Simulation summary

(100) AlHfNbO6 surface (P42nm), 4.7 Å thick film by DFT-HSE06 => E_surf 1.1 J m-2
YGaI4 (C2/m) by r2SCAN+rVV10 => mean interlayer d-spacing 6.831 Å
MnBiVO5 (P1), substitutional Cu impurity at the Mn site (Cu(Mn)), 1 of 4 replaced by DFT-r2SCAN => substitutional energy 3.0 eV
L12 Ni3Sn (Pm-3m), substitutional Ti impurity at the Sn site (Ti(Sn)), 25% Ti substitution by PBEsol+DMFT => highest long-lived on-site d-electron moment in the paramagnetic (PM) phase 0.072 μ_B, max. instantaneous d moment 1.585 μ_B
(100) FeAsO4 surface (Pmn21), 11.6 Å thick film by DFT-PBEsol (remark: not the ground state) => valence band maximum below the vacuum level 6.8 eV
(001) orthorhombic BaCu2S2 surface, 10.2 Å thick film by DFT (LDA) => calculated direct gap E_g,dir 0.707 eV [lab value: bulk BaCu2S2 (α, Pnma): band gap 2.3 eV]
Li2NbO3 (C2/m), substitutional Mg impurity at the Li site (Mg(Li)) (site 3 of 3), 1 of 12 replaced by DFT-r2SCAN => net spin magnetic moment per cell 1 μ_B, maximum local spin moment 0.265 μ_B
(11-20) InGa4As2Sb3 surface (R3m), 8.5 Å thick film by DFT-HSE06 => calculated bandgap 1.4 eV